MoN (101̄0) (P6₃/mmc), film thickness 12.4 Å
functional: r2SCAN+rVV10
D(E) averaged from about 0.2 eV below to about 0.2 eV above EF: 0.500 states/eV per atom